Within HISS, a Co interstitial defect in α-Al₂O₃ (space group R-3c, no. 167) (total spin moment of 0 μB in the -1 charge state and 1 μB in the -2 charge state) is found to have a configuration coordinate displacement ΔQ for the -1/-2 transition of 7.72 amu^½ Å and a largest atom displacement on changing charge state, -1/-2 of 0.84 Å.
InAs (space group F-43m) doped with 2.8×10²⁰ cm⁻³ Be occupying 1.56% of the In sublattice (charge-neutral periodic doping, cell fixed to the undoped r2SCAN+rVV10 lattice, dopant site symmetry -43m) was studied in r²SCAN (remark: not checked against measurements), where its average first-shell distance around beryllium equals 2.333 Å, its Be displacement from the substitutional site equals 0.00 Å and its average nearest-neighbor distance of the replaced atom in the undoped crystal equals 2.634 Å.
The reaction HfI* + F* + HI(g) → HfI2* + HF(g) at a top Hf atom (originally bonded to 5 F and 1 O) on amorphous HfO2 with 6.7 F per nm² (1.19 nm² cell) was studied in r2SCAN+rVV10 (remark: not checked against measurements; a state may be metastable; one patch of a glass that a learned potential made; the surface is metastable, as it has a lower form), where its reaction energy of ligand uptake equals 0.45 eV.
Within r2SCAN ΔSCF, an O atom (neighbours Ga at 1.82 Å (which has 4 O), In at 2.16 Å (6 O), In at 2.28 Å (4 O); 2.71 Å from the defect) at interstitial H (charge -1; as H on metal; nearest metals In at 1.7 Å, Ga at 2.9 Å, In at 2.9 Å, Ga at 3.4 Å and Ga at 3.5 Å) in InGaZnO₄ in a low-density amorphous state at 5.53 g/cm³ (remark: not checked against measurements; a learned potential made the glass; usually not the lowest form at this charge; includes a lasting rearrangement of the glass; without the cell's charged background, about 0.2 eV higher per unit of positive charge) is found to have a core-electron binding energy shift ΔCEBE of O 1s from the O mean in the defect-free film of -0.63 eV.
the vapor-phase elimination of atomic H from HSO₂ to give SO₂ was studied in CCSD(T)//ωB97X-D3(BJ) (remark: not checked against measurements), where its bond dissociation energy D_0 equals 0.69 eV.
Within ωB97M-V//ωB97X-D3(BJ), the gas-phase dissociation SiCl3(NMe2)⁻ → SiCl2(NMe2)⁻ + Cl (remark: not checked against measurements) is found to have a 0 K dissociation energy of 2.60 eV.
Dicarbonyl(methylcyclopentadienyl)(nitrosyl)molybdenum adsorbed on clean (110) facet of W (1.13 nm² supercell) was studied in transition-state theory on optB88-vdW//r2SCAN+rVV10 (remark: not checked against measurements; the adsorbed molecule has a nearly broken bond), where its Arrhenius E_a for molecular desorption at 250 °C equals 6.03 eV, its log10[k_des,mol (s⁻¹)] at 150 °C equals -50.1, its log10[k_des,mol (s⁻¹)] at 250 °C equals -36.4, its log10[k_des,mol (s⁻¹)] at 350 °C equals -27.1 and its log10[k_des,mol (s⁻¹)] at 450 °C equals -20.4.
TiCl4 adsorbed on a full inhibitor layer of aniline (bound by aniline → C6H6N* + ½ H2; 1.9 per nm²), less one molecule per cell, on clean (0001) facet of Ru (surface cell area 1.57 nm², p = 10 Pa) was studied in transition-state theory on rev-vdW-DF2//r2SCAN+rVV10 (remark: not checked against measurements; with estimated vibrations), where its base-10 logarithm of the equilibrium fractional coverage of the intact adsorbate at 250 °C, without reactions equals 0.0.
2H-MoS₂ (space group P63/mmc) with V replacing 4.17% of the Mo atoms (7.7×10²⁰ cm⁻³) (periodically doped bulk layered solid, neutral dopants, cell held at the pristine r2SCAN+rVV10 size and shape, no spin-orbit interaction) was studied in TASK on r2SCAN+rVV10 geometries (remark: the same calculation in HSE06 missed its lab check), where its optical effective mass along c of the undoped host in the rigid-band approximation at the same hole concentration equals 1.02 m₀ and its optical effective mass in the plane normal to c of the pure host with the Fermi level rigidly shifted to give the same hole density equals 0.748 m₀.
An H atom (neighbours Ga at 1.61 Å (which has 3 O), Zn at 1.86 Å (3 O); nearest O at 2.63 and 2.66 Å) at an O vacancy holding one H (charge 0; as H on metal; the missing O was bonded to 2 Ga and 2 Zn; nearest metals Ga at 1.8 Å, Ga at 1.8 Å, Zn at 2.3 Å, Zn at 2.3 Å and Zn at 3.5 Å) in amorphous Ga-Zn oxide (Ga:Zn = 1:1) was studied in HSE06 on r2SCAN geometries (remark: a learned potential made the glass; this form is never the stable one in HSE06), where its s-channel spin population in the atom's projector augmented-wave sphere equals 0.018 electrons.
the transition state of the gas-phase abstraction Ir(MeCp)(cod) + OH → Ir(cyclo[CH2CH2CHCHCH2CHCHCH])(MeCp) + H2O (doublet path; cod: 1,5-cyclooctadiene) was studied in ωB97X-D3(BJ), where its distance between the C and H atoms of the bond being broken equals 1.18 Å, its Mayer bond order of the breaking C–H bond equals 0.74, its bond-forming O···H distance equals 1.43 Å and its O–H Mayer bond order (forming bond) equals 0.28.
the gas-phase DEA reaction SiFBr₂I + e⁻ → SiBr₂I⁻ + F was studied in ωB97M-V//ωB97X-D3(BJ) (remark: not checked against measurements), where its thermodynamic threshold energy at 0 K equals 3.08 eV.